r2SCAN gives a 2D form of Hf2ZrSe6 an EA of 5.03 eV.

HSE06 gives a sheet of Sn3GeS8 (+1% uniaxial strain along a shortest lattice vector) an EA of 5.21 eV.

MS2 predicts that a 2D form of HfS2 has an EA of 5.13 eV.

revPBE gives a 2D form of MoO3 (-1.6% biaxial strain in its plane) an EA of 6.67 eV.

HSEsol predicts that a sheet of Ge2SSe (+1% biaxial strain in its plane) has an EA of 3.26 eV.

PBEsol predicts that a 2D form of ZrS2 has an EA of 5.34 eV.

r2SCAN gives a sheet of WMoS4 (+1% biaxial strain in its plane) an EA of 4.43 eV.

revPBE+D3(BJ) predicts that a 2D form of InS (+1.5% biaxial strain in its plane) has an EA of 4.57 eV.

optB88-vdW predicts that a sheet of Mo2SeTe3 (+1% uniaxial strain in its plane, at right angles to a shortest lattice vector) (remark: doubtful) has an EA of 3.85 eV.

rSCAN predicts that a 2D form of AgBiPCl (+2% biaxial strain in its plane) (remark: doubtful) has an EA of 3.43 eV.

rSCAN predicts that a sheet of WMoSe4 has an EA of 3.95 eV.

SCAN gives a 2D form of BiSbSe2Te an EA of 4.88 eV.